| Formula | Case | Method | Remark | Solute binding energy relative to a substitutional site in bulk MoSi2, negative if bound [eV] |
|---|---|---|---|---|
| P occupying Si sites at the (211) twin boundary of C11b MoSi2 | substitutional at a Si site 2.5 Å from the GB plane, one solute per 0.85 nm² | r2SCAN | not checked against measurements | -0.08 |